DFT results

CuPS3 (R-3) / r2SCAN+rVV10 / DOS at the Fermi level 0.36 per eV per atom
Ba2Fe3B5 (C2) / r2SCAN / DOS at the Fermi level 0.41 per eV per atom